Crystal; Space group; Theory; Result
triclinic Mo3Fe2NaO12; P-1; r²SCAN+U, with HSE06's ε∞; static relative permittivity 9.7
Ca5Au4; P21/c; r²SCAN+rVV10; "shear elastic modulus 18 GPa; Young modulus 48 GPa"